Computed values

compound & theory & remark & result \\
\hline
amorphous 24.7Li2O–75.3B2O3 (mol%) & r²SCAN+rVV10 & a learned potential made the glass & harmonic specific heat at 100 K 0.341 kJ/(kg K); harmonic specific heat at 150 K 0.535 kJ/(kg K); harmonic specific heat at 200 K 0.711 kJ/(kg K); harmonic specific heat at 250 K 0.866 kJ/(kg K); harmonic specific heat at room temperature 1.00 kJ/(kg K); harmonic specific heat at 400 K 1.21 kJ/(kg K) \\
amorphous As15Ge12Se63Te10 & r²SCAN+rVV10 & a learned potential made the glass & harmonic specific heat at 100 K 0.213 kJ/(kg K); harmonic specific heat at 150 K 0.252 kJ/(kg K); harmonic specific heat at 200 K 0.271 kJ/(kg K); harmonic specific heat at 250 K 0.281 kJ/(kg K); harmonic specific heat at room temperature 0.287 kJ/(kg K); harmonic specific heat at 400 K 0.294 kJ/(kg K) \\
amorphous 71SnO2-29ZrO2 (mol%) & r²SCAN+rVV10 & a learned potential made the glass & harmonic specific heat at 500 K 0.467 kJ/(kg K); harmonic specific heat at 600 K 0.483 kJ/(kg K) \\
amorphous 56.5Al2O3-38.7MgO-4.8Y2O3 (mol%) & r²SCAN+rVV10 & a learned potential made the glass & harmonic specific heat at 500 K 0.965 kJ/(kg K); harmonic specific heat at 600 K 1.01 kJ/(kg K) \\
amorphous 40.5Al2O3-41.3HfO2-18.3Y2O3 (mol%) & r²SCAN+rVV10 & a learned potential made the glass & harmonic specific heat at 100 K 0.161 kJ/(kg K); harmonic specific heat at 150 K 0.254 kJ/(kg K); harmonic specific heat at 200 K 0.332 kJ/(kg K); harmonic specific heat at 250 K 0.392 kJ/(kg K); harmonic specific heat at room temperature 0.438 kJ/(kg K); harmonic specific heat at 400 K 0.499 kJ/(kg K) \\
amorphous 47.1ZnO-17.6Ga2O3-35.3SnO2 (mol%) & r²SCAN+rVV10 & a learned potential made the glass & harmonic specific heat at 500 K 0.518 kJ/(kg K); harmonic specific heat at 600 K 0.535 kJ/(kg K) \\
amorphous 25.8La2O3-50.3SiO2-23.9ZrO2 (mol%) & r²SCAN+rVV10 & a learned potential made the glass & harmonic specific heat at 100 K 0.192 kJ/(kg K); harmonic specific heat at 150 K 0.280 kJ/(kg K); harmonic specific heat at 200 K 0.347 kJ/(kg K); harmonic specific heat at 250 K 0.398 kJ/(kg K); harmonic specific heat at room temperature 0.437 kJ/(kg K); harmonic specific heat at 400 K 0.492 kJ/(kg K) \\
amorphous W60B20N20 & r2SCAN & a learned potential made the glass & harmonic specific heat at 500 K 0.197 kJ/(kg K); harmonic specific heat at 600 K 0.203 kJ/(kg K) \\
amorphous 78.5SiO2-10.5La2O3-11SrO (mol%) & r²SCAN+rVV10 & a learned potential made the glass & harmonic specific heat at 100 K 0.225 kJ/(kg K); harmonic specific heat at 150 K 0.332 kJ/(kg K); harmonic specific heat at 200 K 0.417 kJ/(kg K); harmonic specific heat at 250 K 0.486 kJ/(kg K); harmonic specific heat at room temperature 0.543 kJ/(kg K); harmonic specific heat at 400 K 0.627 kJ/(kg K) \\
amorphous 53.2SnO2-15.6In2O3-31.2ZrO2 (mol%) & r²SCAN+rVV10 & a learned potential made the glass & harmonic specific heat at 100 K 0.162 kJ/(kg K); harmonic specific heat at 150 K 0.244 kJ/(kg K); harmonic specific heat at 200 K 0.308 kJ/(kg K); harmonic specific heat at 250 K 0.356 kJ/(kg K); harmonic specific heat at room temperature 0.390 kJ/(kg K); harmonic specific heat at 400 K 0.434 kJ/(kg K) \\
amorphous Ga50Si30W20 oxide & r²SCAN+rVV10 & a learned potential made the glass & harmonic specific heat at 100 K 0.196 kJ/(kg K); harmonic specific heat at 150 K 0.286 kJ/(kg K); harmonic specific heat at 200 K 0.355 kJ/(kg K); harmonic specific heat at 250 K 0.410 kJ/(kg K); harmonic specific heat at room temperature 0.454 kJ/(kg K); harmonic specific heat at 400 K 0.517 kJ/(kg K) \\
amorphous Hf50Si23Lu16Al11 oxide & r²SCAN+rVV10 & a learned potential made the glass & harmonic specific heat at 100 K 0.133 kJ/(kg K); harmonic specific heat at 150 K 0.199 kJ/(kg K); harmonic specific heat at 200 K 0.252 kJ/(kg K); harmonic specific heat at 250 K 0.293 kJ/(kg K); harmonic specific heat at room temperature 0.325 kJ/(kg K); harmonic specific heat at 400 K 0.368 kJ/(kg K) \\